CuAu-ordered In$_{0.5}$Ga$_{0.5}$Sb
functional: DFT-PBE
highest zone-centre vibration of the computed cell: 192.6 cm⁻¹
energy of mixing from InSb and GaSb in the F-43m structure: 15.27 meV/atom

HfZr3Se4S4 [C2]
functional: DFT-HSE06
calculated band gap: 0.88 eV